Calculated properties

| crystal | symmetry | measured | method | formation energy [eV per atom] |
|---|---|---|---|---|
| zirconium platinum carbide (Zr4PtC3) | P6_3/mmc | - | DFT-r2SCAN | -1.0 |
| cobalt beryllium phosphide (CoBeP) | Pnma | - | DFT-r2SCAN | -0.4 |
| CuGa2O2(PO4) | C2 | - | DFT-HSE06 | -1.9 |
| LiNO3 | R-3 | LiNO3 (R-3c): formation enthalpy -483.1 kJ/mol (298 K) | r²SCAN+rVV10 | -1.0 |
| cesium indium antimonide (CsIn4Sb5) | Pm | - | r²SCAN+rVV10 | -0.3 |
| Ni-Pt-Ga compound NiPt4Ga2 | Ibam | - | DFT-r2SCAN | -0.4 |
| TlCa5Co2(SeO3)8 | C2 | - | r²SCAN+U | -1.7 |
| Na3Li(C2O4)2 | P1 | - | r²SCAN+rVV10 | -1.7 |
| lanthanum gold bismuth antimonide (La5Au2Bi3Sb2) | R3m | - | r²SCAN+D4 | -1.2 |
| sodium iron oxide (Na3Fe5O9) | C2/c | - | r²SCAN+U | -1.8 |
| molybdenum iridium nitride (Mo2Ir2N) | P6_3/mmc | - | DFT-r2SCAN | -0.4 |
| MgTiN2 | Pmc21 | - | DFT-r2SCAN | -1.5 |
| ZnGaON | Pmn2_1 | - | DFT-r2SCAN | -1.1 |
| SiAsS | Pnna | - | HSE06+D3 | -0.4 |
| Mn-Pd-Zn compound MnPd2Zn | I4/mmm | - | DFT-r2SCAN | -0.6 |
| bixbyite titanium(III) oxide | - | Ti2O3 (R-3c): formation enthalpy -3.151 eV/atom (298 K) | r²SCAN+U | -3.1 |
| lead thorium oxide (PbThO3) | P4/nmm | - | DFT-HSE06 | -2.8 |
| cesium potassium magnesium germanide (Cs11KMg2Ge16) | P2_1 | - | DFT-r2SCAN | -0.3 |
| Ta3In2C2 | P-3m1 | - | DFT-r2SCAN | -0.5 |
| calcium scandium thorium oxide (Ca3Sc8ThO16) | P2_1 | - | DFT-r2SCAN | -3.6 |
| lutetium yttrium oxide (Lu3YO6) | Ia-3 | - | DFT-r2SCAN | -3.8 |
| pyrochlore yttrium hafnate | Fd-3m | - | DFT-r2SCAN | -3.8 |
| Ra2P2S6 | P31m | - | r²SCAN+rVV10 | -1.3 |
| thallium gallium titanium oxide (Tl9GaTi3O12) | P1 | - | HSEsol | -1.7 |
| NaNi2Ge2 | I4/mmm | - | DFT-r2SCAN | -0.2 |
| KNaGa2Ti4O12 | P2_1/m | - | DFT-r2SCAN | -2.8 |
| Zr2(CN2)N2 | Immm | - | DFT-r2SCAN | -1.3 |
| Y-Os-Ir compound Y2OsIr3 | R-3m | - | DFT-r2SCAN | -0.7 |
| lithium barium tantalum nitride (LiBa4Ta3N8) | P2_1/c | - | DFT-r2SCAN | -1.3 |
| hafnium telluride (Hf2Te) | C2/m | - | DFT-r2SCAN | -0.6 |
| Na5Nd4Cu(BO3)6 | Cm | - | DFT-r2SCAN | -2.8 |
| cesium lithium molybdenum selenide (Cs3LiMo6Se8) | P-1 | - | DFT-r2SCAN | -0.9 |